DFT results

## Ba4SbI5 (Cmmm)
r²SCAN+rVV10 results
E_f: -1.86 eV/atom

## Ba2Bi3F13 (I4mm)
HSE06 results
computed smallest valence-to-conduction band separation at the same k-point: 6.36 eV

## LiTaSiO5 (C2/c)
HSE06 results
computed energy band gap: 5.45 eV

## LuOCl (P4/nmm)
HSE06 results
total magnetic moment per atom: 0.00 μ_B/atom

## Ca2BN2(N3) (R-3m)
HSE06 results
computed smallest valence-to-conduction band separation at the same k-point: 3.94 eV

## Nb6Co16Ge7 (Fm-3m)
r2SCAN results
theoretical density: 9.09 g/cm³
energy above the convex hull of competing phases: 111 meV per atom
energy of cohesion: 5.09 eV/atom
DOS at EF: 0.44 per eV per atom

## hexagonal La2O3 (P-3m1)
r2SCAN results
theoretical density: 6.59 g/cm³
energy of cohesion: 6.96 eV/atom
experiment: density 6.57 g/cm³ (hexagonal La2O3 type, X-ray density from lattice constants, X-ray diffraction), cohesive energy 7.04 eV per atom

## Pd2NiSi (Pnma)
r2SCAN results
theoretical density: 9.33 g/cm³
energy of cohesion: 4.84 eV/atom
DOS at EF: 0.258 per eV per atom

## YB4 (P4/mbm), nonmagnetic calculation
r2SCAN results
theoretical density: 4.33 g/cm³
energy of cohesion: 6.44 eV/atom
DOS at EF: 0.10 per eV per atom
experiment: YB4 (tetragonal, P4/mbm): density 4.36 g/cm³

## CuFeF4 (C2/m)
r²SCAN+U results
theoretical density: 4.57 g/cm³

## YbHf2Ta3Ge3 (I4/mmm)
r2SCAN results
remark: the magnetic order is undecided
total magnetic moment per atom: 0.03 μ_B/atom

## RbRuO3 (Pm-3m)
r²SCAN+rVV10 results
total magnetic moment per atom: 0.00 μ_B/atom

## ordered SmMg1.5Zn0.5 (R-3m)
PBEsol results
Hubbard-I f-to-conduction-band excitation energy: 5.3 eV

## AgIrF8 (P4/nmm)
PBE results
V/N: 23.3 A^3/atom

## Na2CrCl4 (P21/c)
r²SCAN+U+rVV10 results
theoretical density: 2.59 g/cm³
energy above the convex hull of competing phases: 3 meV per atom

## SrAgAs (P63/mmc)
r2SCAN results
total magnetic moment per atom: 0.00 μ_B/atom

## Tl3Mn4F13 (I4/mmm)
r2SCAN results
E_f: -2.56 eV/atom

## ordered Cs0.625Na0.375Br (Pmmm)
r²SCAN+rVV10 results
theoretical density: 3.78 g/cm³
energy above the convex hull of competing phases: 74 meV per atom
energy of cohesion: 3.08 eV/atom

## Pb2PO3F3 (Cc)
r²SCAN+rVV10 results
total magnetic moment per atom: 0.00 μ_B/atom

## TlYS2 (P-3m1)
HSE06 results
computed energy band gap: 1.34 eV

## RhNbO4 (I41md)
HSE06 results
computed smallest valence-to-conduction band separation at the same k-point: 2.52 eV

## Cs2LiCr3F10 (P-1)
r²SCAN+U results
theoretical density: 4.09 g/cm³

## zinc blende ZnPo
r2SCAN results
computed energy band gap: 0.14 eV

## K3NiO3 (C2/m)
r²SCAN+rVV10 results
maximum local magnetic moment: 1.78 μB
magnetization: 0.00 T
E(lowest non-FM order) − E(FM): -4 meV per magnetic atom